Calculated properties

The etch step (*N)3Si(NH2) + HF(g) + H2O(g) → (*N)3SiF + H2O(g) + NH3(g) (HF replacing NH2, with H2O as the proton's relay) on β-Si3N4(10-10) with 4.5 NH2 and 4.5 NH per nm² (1.32 nm² cell) was studied in RPBE//r2SCAN+rVV10 (remark: not checked against measurements; a better way to the gas may need less), where its total desorption energy of the two gaseous products equals 0.36 eV.